DFT results

We ran ωB97X-D3(BJ) on gaseous Ni(CO)2(NCMe)⁺ (doublet, rearranged, cation of: (acetonitrile)dicarbonylnickel) and found that its Hirshfeld charge on the Ni atom is 0.28 e and its Hirshfeld spin population on the Ni atom is 0.92. We ran ωB97X-D3(BJ) on gaseous Ni(OH)(dmamp) (name: (1-dimethylamino-2-methyl-2-propoxo)(hydroxo)nickel) and found that its Hirshfeld charge on the Ni atom is 0.36 e, its Hirshfeld charge on the hydroxo ligand is -0.30 e, its Hirshfeld charge on the 1-dimethylamino-2-methyl-2-propoxo ligand is -0.05 e, its Hirshfeld spin population on the Ni atom is 1.64, its Hirshfeld spin population on the hydroxo ligand is 0.11 and its Hirshfeld spin population on the 1-dimethylamino-2-methyl-2-propoxo ligand is 0.25. When gaseous NiH(dmamp)⁻ (doublet, anion of: (1-dimethylamino-2-methyl-2-propoxo)hydridonickel) is calculated with ωB97X-D3(BJ), the Hirshfeld charge on the Ni atom is -0.19 e, the Hirshfeld charge on the lone H on the central Ni is -0.27 e, the Hirshfeld charge on the 1-dimethylamino-2-methyl-2-propoxo ligand is -0.54 e, the Hirshfeld spin population on the Ni atom is 0.97, the Hirshfeld spin population on the lone H on the central Ni is -0.01 and the Hirshfeld spin population on the 1-dimethylamino-2-methyl-2-propoxo ligand is 0.04.